crystal & space group & method & remark & electronic density of states near the Fermi level (within about 0.4 eV) [states/eV per atom] & spin polarization near E$_F$ [%] & excess enthalpy over a mechanical mixture of I4/mmm Ba$_2$Cu$_2$CoO$_2$S$_2$ and I4/mmm Ba$_2$Cu$_2$CoO$_2$Se$_2$ [meV per atom] \\
\hline
Ba$_4$Cu$_4$Co$_2$O$_4$SeS$_3$ & Amm2 & r²SCAN & doubtful: the cells may be in different spin or electronic states, so their differences needn't come from the stated change & 0.162 & -61.87 & 2.586 \\